crystal	case	method	remark	result
clean (110) facet of W	reaction Hf(NEtMe)4 → Hf(NEtMe)3* + NEtMe* (Hf(NEtMe)4 = tetrakis(ethylmethylamido)hafnium) at a full inhibitor layer of 3-hexyne (bound by hexyne → C6H9* + ½ H2; 3.4 per nm²), 1.48 nm² cell, gas at 10 Pa	transition-state theory on rev-vdW-DF2//r²SCAN+rVV10	not checked against measurements; from a constrained structure, not a true saddle; the final products' energy is unknown; with estimated vibrations	log10 of net reaction events per site per second at 150 °C, disregarding competing reactions -67.3; log10 of net reaction events per site per second at 250 °C, disregarding competing reactions -55.8; log10 of net reaction events per site per second at 350 °C, disregarding competing reactions -47.9
amorphous Si3N4 with 4.3 NH2 and 4.3 NH per nm²	reaction C2H2N3* + H* → triazole at a full inhibitor layer of 1,2,4-triazole (bound by triazole + NH2* → C2H2N3* + NH3; 3.4 per nm²), 1.16 nm² cell	transition-state theory on rev-vdW-DF2//r²SCAN+rVV10	r2SCAN+rVV10 missed its lab check on layers' densities and losses; a higher saddle may lie on the way; its edge-sharing tetrahedra may be unusually reactive; one patch of a glass that a learned potential made; the loss may only thin the layer; the slab has a lower form	log10 of net reaction events per site per second at 150 °C, disregarding competing reactions -23.2; log10 of net reaction events per site per second at 250 °C, disregarding competing reactions -15.4; log10 of net reaction events per site per second at 350 °C, disregarding competing reactions -10.1; log10 of net reaction events per site per second at 450 °C, disregarding competing reactions -6.3
amorphous SiO2 with 4.1 OH per nm²	reaction butanal → C4H8O* (in which the surface's O-Si bond parts), 1.45 nm² cell, gas at 10 Pa	transition-state theory on HSE06-D3(BJ)//r²SCAN+rVV10	r2SCAN+rVV10 missed its lab check on sticking probabilities; one patch of a glass that a learned potential made; the slab has a lower form; with estimated vibrations	log10 of net reaction events per site per second at 150 °C, disregarding competing reactions -12.8; log10 of net reaction events per site per second at 250 °C, disregarding competing reactions -10.5; log10 of net reaction events per site per second at 350 °C, disregarding competing reactions -9.1; log10 of net reaction events per site per second at 450 °C, disregarding competing reactions -8.1
AlN(0001), with NH2 on three in four of the top Al atoms and NH3 on the rest	reaction N-H* + SiMe3(NMe2) → N-SiMe3* + HNMe2 (SiMe3(NMe2) = (dimethylamino)trimethylsilane), 1.00 nm² cell, gas at 10 Pa	transition-state theory on ωB97M-V//r²SCAN+rVV10	r2SCAN+rVV10 missed its lab check on sticking probabilities; a lower path may exist; the polar slab has an unscreened field	log10 of net reaction events per site per second at 150 °C, disregarding competing reactions -28.8; log10 of net reaction events per site per second at 250 °C, disregarding competing reactions -23.9; log10 of net reaction events per site per second at 350 °C, disregarding competing reactions -20.6; log10 of net reaction events per site per second at 450 °C, disregarding competing reactions -18.2